Simulation summary

Task: estimate the PET-OMat-S (machine-learned potential) result for Ti2Zr2Se7Te [Pm] (remark: doubtful: it includes the strain energy of another functional's geometry).
Answer: formation energy -1.16 eV/atom

Q: What does PET-OMAD-S (machine-learned potential) give for Ge2Sn2S3Se [R-3m]?
A: The formation energy is -0.35 eV/atom.

Task: estimate the vdW-DF-cx result for Nb4Fe4Ru4Al3Ga [P-43m] (remark: doubtful: it includes the strain energy of another functional's geometry).
Answer: formation energy -0.46 eV/atom

Q: What does r2SCAN give for Y8AsP3Sb4 [I4/mmm]?
A: The formation energy is -1.55 eV/atom.

Q: What does r2SCAN give for Sc2MnNi3 [Cmmm] (remark: doubtful: it includes the strain energy of another functional's geometry)?
A: The formation energy is -0.37 eV/atom.

Q: What does HSE06 give for AuSnBi [I4mm] (remark: doubtful: it includes the strain energy of another functional's geometry)?
A: The formation energy is 0.07 eV/atom.

Q: What does PBEsol give for ordered Ba0.5Sr0.5Sn2 [P2/m]?
A: The formation energy is -0.60 eV/atom.

Q: What does PBEsol give for La4RuMn3 [Pmm2]?
A: The formation energy is 0.18 eV/atom.

Task: estimate the PBEsol result for CdIn2SiO6 [R3] (ordered R3 structure with 62% unlike-atom pairs).
Answer: formation energy -1.81 eV/atom

Task: estimate the HSE06 result for Tl2Se5 [C2/m] (remark: doubtful: it includes the strain energy of another functional's geometry).
Answer: formation energy -0.15 eV/atom

Task: estimate the r2SCAN result for MgSn4N5 [Immm].
Answer: formation energy 0.25 eV/atom

Task: estimate the PET-MAD-S 1.6 (machine-learned potential) result for RbKPb2As2 [P3m1].
Answer: formation energy -0.49 eV/atom

Task: estimate the HSE06 result for RuAuNi4Si6 [Pmm2].
Answer: formation energy -0.37 eV/atom

Task: estimate the SevenNet-l3i5 (machine-learned potential) result for germanium oxide [C2/m].
Answer: formation energy -1.57 eV/atom
Measurements on GeO2 (phase not stated) find a formation enthalpy of -580 kJ/mol (298 K).

Q: What does HSE06 give for Nb5MnPt4 [P4/mmm]?
A: The formation energy is -0.42 eV/atom.

Q: What does PET-MAD-S 1.6 (machine-learned potential) give for ordered SnS0.5Se1.5 [P-1] (remark: doubtful: it includes the strain energy of another functional's geometry)?
A: The formation energy is -0.44 eV/atom.